CoTi [Pm-3m], (110) surface, 12.5 Å thick layer by GGA-PBEsol (remark: doubtful) -> density of states within about 0.2 eV of the Fermi level 0.984 states/eV per atom
NiPt [P-6m2], (11-20) surface, 8.2 Å film by GGA-PBE -> density of states within about 0.2 eV of the Fermi level 1.513 states/eV per atom, spin polarisation near the Fermi level -63.58 %, largest spin moment on one atom 0.907 μB
4H-Ag [P63/mmc] by PW91 -> density of states within about 0.2 eV of the Fermi level 0.279 states/eV per atom, mean Fermi velocity 13.65 10⁵ m/s
Ta [Im-3m] by DFT-LDA -> density of states within about 0.2 eV of the Fermi level 1.383 states/eV per atom, mean Fermi velocity 5.884 10⁵ m/s
WGeSi [Cmmm], (100) surface, 4.7 Å thick layer by r²SCAN -> density of states within about 0.2 eV of the Fermi level 0.631 states/eV per atom
HfTiN2 [P-6m2] by GGA-PBEsol -> density of states within about 0.2 eV of the Fermi level 0.267 states/eV per atom, mean Fermi velocity 4.252 10⁵ m/s, shear modulus (Hill average) 160.7 GPa, Young's modulus (Hill average) 405.3 GPa, elastic constant C11 546.3 GPa, elastic constant C12 157.2 GPa
V2HfTa2C5 [Imm2], (010) surface, 4.4 Å film by GGA-PBE -> density of states within about 0.2 eV of the Fermi level 0.453 states/eV per atom
TaC, (001)-oriented slab, thickness ≈ 11 Å, Nb substituted for the outermost Ta by GGA-PBEsol -> density of states within about 0.2 eV of the Fermi level 0.335 states/eV per atom
PtTe [R-3m], (10-11) surface, 6.8 Å film by GGA-PBEsol -> density of states within about 0.2 eV of the Fermi level 0.453 states/eV per atom
WMo [Cmmm], (010) surface, 8.9 Å thick layer by WC -> density of states within about 0.2 eV of the Fermi level 0.768 states/eV per atom
In [I4/mmm], (001) surface, 14.0 Å thick layer by GGA-PBEsol -> density of states within about 0.2 eV of the Fermi level 0.497 states/eV per atom
CuO [P42/mmc], (101) surface, 10.2 Å thick layer by GGA-PBEsol -> density of states within about 0.2 eV of the Fermi level 0.619 states/eV per atom
AuCuSn8 [C222], (100) surface, 6.7 Å film by revPBE -> density of states within about 0.2 eV of the Fermi level 0.385 states/eV per atom
W2B [I4/mcm], (101) surface, 9.0 Å thick layer by r²SCAN -> density of states within about 0.2 eV of the Fermi level 0.514 states/eV per atom
Ag2CuAl2, (001) film, about 9 Å thick ({110} on the underlying tetragonal axes) by LDA (VWN) -> density of states within about 0.2 eV of the Fermi level 0.315 states/eV per atom
TiNbO4 [I-4m2], (100) surface, 5.9 Å film by GGA-PBEsol -> density of states within about 0.2 eV of the Fermi level 0.342 states/eV per atom, spin polarisation near the Fermi level 29.76 %, largest spin moment on one atom 0.145 μB
RuCuAl4 [I422] by vdW-DF-C09 -> density of states within about 0.2 eV of the Fermi level 0.506 states/eV per atom
TiMoC [P3m1] by DFT-LDA -> density of states within about 0.2 eV of the Fermi level 0.670 states/eV per atom, mean Fermi velocity 2.017 10⁵ m/s
FeB-type HfSi by MS2 -> density of states within about 0.2 eV of the Fermi level 0.210 states/eV per atom
dhcp K, (10-10) surface, 12.2 Å thick layer by GGA-PBE -> density of states within about 0.2 eV of the Fermi level 0.801 states/eV per atom
VO2, (100)-oriented slab, thickness ≈ 11 Å, Se substituted for the outermost O by PW91 -> density of states within about 0.2 eV of the Fermi level 0.460 states/eV per atom, spin polarisation near the Fermi level 81.35 %, largest spin moment on one atom 1.298 μB
FeOCl [Pmmn], 2D form, layer number N = 1 by DFT-LDA (remark: not the ground state) -> density of states within about 0.2 eV of the Fermi level 1.211 states/eV per atom, spin polarisation near the Fermi level -46.19 %, largest spin moment on one atom 3.111 μB
RhCo [P-6m2], (11-20) surface, 8.0 Å thick layer by r2SCAN+rVV10 -> density of states within about 0.2 eV of the Fermi level 0.862 states/eV per atom, spin polarisation near the Fermi level -43.11 %, largest spin moment on one atom 2.273 μB
ScNb2VB4 [Amm2], (010) surface, 8.3 Å thick layer by GGA-PBE -> density of states within about 0.2 eV of the Fermi level 0.707 states/eV per atom